{"compound": "rhombohedral KTi4N5", "space_group": "R-3m, no. 166", "method": "r²SCAN", "formation energy [eV/atom]": -1.62}
{"compound": "orthorhombic GeI3", "space_group": "Pnma, no. 62", "method": "r²SCAN+rVV10", "formation energy [eV/atom]": -0.30}
{"compound": "monoclinic Y5ScN6", "space_group": "C2/m, no. 12", "method": "r²SCAN+rVV10", "formation energy [eV/atom]": -2.04}
{"compound": "trigonal CsPr(TeO3)2", "space_group": "P-3m1, no. 164", "method": "r²SCAN+rVV10", "formation energy [eV/atom]": -1.87}
{"compound": "orthorhombic Hf4BN2", "space_group": "Imma, no. 74", "method": "r²SCAN", "formation energy [eV/atom]": -1.34}
{"compound": "In2V2O7", "space_group": "C2/m", "method": "r²SCAN+U", "formation energy [eV/atom]": -2.20}
{"compound": "trigonal CuScSeS", "space_group": "P3m1, no. 156", "method": "r²SCAN", "formation energy [eV/atom]": -1.38}
{"compound": "Co2Sn13", "space_group": "P-1", "method": "r²SCAN", "formation energy [eV/atom]": 0.13}
{"compound": "tetragonal In2SbP", "space_group": "I-42d, no. 122", "method": "r²SCAN+rVV10", "formation energy [eV/atom]": -0.26}
{"compound": "orthorhombic FeCo10B3", "space_group": "Cmc21, no. 36", "method": "r²SCAN", "formation energy [eV/atom]": -0.07}
{"compound": "LiNdCu2P2", "space_group": "P-3m1", "method": "r²SCAN", "formation energy [eV/atom]": -0.90}
{"compound": "hexagonal LaRhIn", "space_group": "P-62m, no. 189", "system": "spin polarization neglected", "method": "r²SCAN", "formation energy [eV/atom]": -0.81}